Computed values

Ti at the Σ13 (31-40)[0001] symmetric tilt grain boundary in hcp Ru, substituting on the most open Ru site, one solute atom per 0.83 nm²; r2SCAN (remark: this method missed its lab check); segregation energy from a substitutional site in bulk Ru (negative if bound): -0.81 eV